First-principles data

- InGaNSb [P3m1], (11-20) surface, 3.9 Å film: DFT-LDA EA 3.64 eV
- w-BN(11-20) surface, 6.4 Å thick film: GGA-PBEsol EA 2.98 eV; vs experiment: BN (cubic, F-43m): electron affinity -0.3 eV
- SnGeTe2 [Cm], (010) surface, 8.6 Å film: GGA-PBEsol EA 4.07 eV
- zinc-blende SiGe [F-43m], (110) surface, 9.8 Å film, hydrogen-capped: LAK EA 3.10 eV
- Sb2Te3 [R-3m], 2D slab, layer count 1: r²SCAN+rVV10 EA 4.08 eV
- ZrS2, 2D slab, -0.75% in-plane biaxial strain: HSE EA 5.10 eV
- Al2NP [P-4m2], (100) surface, 8.9 Å film: r²SCAN EA 3.95 eV
- Ge2PBr, 2D slab: r²SCAN EA 4.32 eV
- PtPdS4 [P2/m], 2D slab, layer count 1: GGA-PBE EA 4.94 eV
- MgO(110) surface, 6.0 Å thick film: DFT-LDA EA 3.14 eV; vs experiment: MgO (rocksalt, Fm-3m): electron affinity 0.85 eV (300 K)
- Ga2AlP3(010) surface [Imm2], 11.7 Å thick film: MS2 EA 4.35 eV
- Y2Sc3N5(100) surface [C2/m], 19.0 Å thick film: GGA-PBEsol EA 2.79 eV
- In2GaP3(100) surface [Imm2], 8.0 Å thick film: DFT-LDA EA 4.25 eV
- In4AlAs2Sb3 [R3m], (11-20) surface, 6.8 Å film: GGA-PBE EA 4.42 eV
- Hf3ZrS2Se4Te2, sheet: optB88-vdW EA 5.05 eV
- CsCl-type CsBr [Pm-3m], (110) surface, 6.0 Å film: PBE+D3(BJ) EA 1.20 eV
- C(10-11) surface [R-3], d_slab = 13.4 Å, hydrogen termination: GGA-PBEsol EA 1.03 eV
- CuInO2(11-20) surface [R3m], 7.0 Å thick film: GGA-PBE EA 4.56 eV
- BiSbTe3, sheet: r²SCAN+rVV10 (remark: doubtful) EA 3.82 eV
- SnGeO4(010) surface [P2_1/c], 9.9 Å thick film: GGA-PBEsol EA 6.65 eV
- SrCaTi2O6(100) surface [I-42m], 5.4 Å thick film: GGA-PBE EA 2.12 eV
- InGaSSe [Cm], 2D slab, 2-layer-thick film: PBE0@PBE (remark: doubtful) EA 3.61 eV
- CsRbCl2 [P4/mmm], (110) surface, 6.7 Å film: PBE+D3(BJ) EA 1.14 eV
- BaCuO2(001) surface [Cmcm], 4.0 Å thick film: r²SCAN EA 3.25 eV
- HfZrO4(100) surface [Pmmn], 5.3 Å thick film: DFT-LDA EA 2.42 eV
- GeTiO3 [R-3], sheet, 2 layers: DFT-LDA (remark: doubtful: the cells may differ in a second way, such as a distortion that only some of them made, so their differences needn't come from the stated change) EA 4.33 eV
- Si(111) surface, d_slab = 12.6 Å, hydrogen termination: r²SCAN EA 3.72 eV
- MgZnSe2(11-20) surface [P3m1], 8.3 Å thick film: HSE06@PBE EA 3.45 eV
- alpha-quartz GeO2(0001) surface [P3_121], 9.5 Å thick film: HSE06@PBE EA 4.18 eV
- KO3Cl phase II(11-20) surface [R3m], 8.6 Å thick film: r²SCAN (remark: doubtful) EA 0.85 eV
- In2AlP2As(11-20) surface [P3m1], 8.3 Å thick film: revTPSS EA 3.93 eV
- Bi3SbTe6 [Pm], 2D slab, 2-layer-thick film: r²SCAN+D3(BJ) (remark: doubtful) EA 4.40 eV